Computed values

crystal  space group  case  theory  displacement u_⊥ from the bulk lattice site (normal to the vicinal plane, positive outwards) [Å]  average change from bulk in the lengths of bonds to neighboring atoms [%]  mean energy of the filled d states (E_F set to zero) [eV]
elemental rhodium  No. 225  step running along the [001] direction on the (110) facet, vicinal (320), 6.7 Å terraces, step height 1 ML, no reconstruction, avg. over Rh sites with CN = 11 for r_cut = 3.20 Å  PBEsol  0.03  -0.6  -2.99